Compound & Symmetry & Theory & Result \\
\hline
CaBeO2 & P212121 & r2SCAN meta-GGA & magnetic moment per atom 0.0 μB per atom \\
orthorhombic BBeMo$_2$ (010) & Amm2, orthorhombic & r2SCAN meta-GGA & surface energy γ 3.8 J/m^2 \\